Within WC, cubic GaYb (space group Pm-3m) is found to have a DOS within ~0.2 eV of EF of 1.636 states/eV per atom and an average band velocity magnitude at EF of 2.299 10⁵ m/s.
Within vdW-DF, a (001) film of In2HfO5 (about 11 Å thick (on the ordered crystal's own axes), with Ga for the outermost In) is found to have a computed band-gap energy of 2.31 eV.
A Sn-for-Fe substitution (Sn_Fe) in tetragonal FeAcSrO4 (space group I4mm) (sublattice concentration 1/5) was studied in HSE06, where its net μ_spin per cell equals 19 μ_B and its maximum spin magnetic moment on a single atom equals 3.984 μ_B.
Within PBEsol, orthorhombic TiP4 (space group Cmmm) is found to have a DOS within ~0.4 eV of EF of 0.447 states/eV per atom, a G_VRH of 68.69 GPa, a Hill-averaged Young's modulus of 170.7 GPa, a Poisson's ratio νH in the Hill approximation of 0.242, a vL (polycrystal) of 7.447 km/s and a transverse elastic wave velocity in the polycrystal of 4.343 km/s.
Within r2SCAN+SOC, Mg3Hf2TaN6 (space group C2/m) is found to have a DOS within ~0.4 eV of EF of 0.161 states/eV per atom.
Neutral interstitial Mg (Mg_i) in monoclinic Zn7MgSSe7 (space group Cm) (relative to the pure elements, supercell of 32 atoms) was studied in r²SCAN (remark: doubtful: it includes the strain energy of another functional's geometry), where its ΔEf equals 2.04 eV.
orthorhombic AuK2Sb (space group Cmcm) was studied in evGW@r2SCAN, where its computed maximum gap around the Fermi energy equals 1.615 eV and its computed gap between the highest occupied and lowest unoccupied levels equals 1.615 eV.
Within HSE06, the (10-10) surface plane of rhombohedral Cu3Ni3Ti2 (space group R32) (9.8 Å thin film) is found to have an electron work function of 4.15 eV.